1. gas-phase dissociative electron attachment e⁻ + SnH2(OMe2) → SnH2⁻ + Me2O: CCSD(T)//ωB97X-D3(BJ) (remark: not checked against measurements) thermochemical threshold energy at 0 K -0.51 eV
2. gas-phase ion-pair formation e⁻ + HfF4(NHMe2) → HfF4⁻ + HNMe2⁺ + e⁻: r2SCAN-D4//ωB97X-D3(BJ) (remark: not checked against measurements) thermochemical threshold energy at 0 K 8.69 eV
3. gas-phase dissociative ionization e⁻ + ZrCl3(OiPr) → ZrCl3 + OiPr⁺ (rearranged) + 2 e⁻: r2SCAN-D4//ωB97X-D3(BJ) (remark: not checked against measurements) thermochemical threshold energy at 0 K 10.63 eV
4. process e⁻ + W(NH<sub>3</sub>) → W⁻ + NH<sub>3</sub> (DEA, gas phase): PBE0-D3(BJ)//ωB97X-D3(BJ) (remark: not checked against measurements) thermochemical threshold energy at 0 K 0.00 eV
5. dissociative electron attachment to gas-phase PbS<sub>2</sub> yielding S⁻ and PbS: ωB97M-V//ωB97X-D3(BJ) (remark: not checked against measurements) thermochemical threshold energy at 0 K -0.31 eV
6. gas-phase ion-pair formation e⁻ + GeMe2(CF3) → GeMe2⁺ + CF3⁻ + e⁻: ωB97M-V//ωB97X-D3(BJ) (remark: not checked against measurements) thermochemical threshold energy at 0 K 8.13 eV
7. gas-phase dissociative ionization e⁻ + 4-ClC6H4NH2 → C6H5ClN⁺ (SMILES [NH]c1ccc(Cl)cc1) + H + 2 e⁻, parent molecule: 4-chloroaniline: r2SCAN-D4//ωB97X-D3(BJ) thermochemical threshold energy at 0 K 11.63 eV
8. H-loss channel forming C<sub>2</sub>HF<sub>3</sub>⁻ in DEA to gaseous CHF<sub>2</sub>CHF, parent molecule: 1,2,2-trifluoroethyl radical: ωB97M-V//ωB97X-D3(BJ) (remark: not checked against measurements) thermochemical threshold energy at 0 K 2.42 eV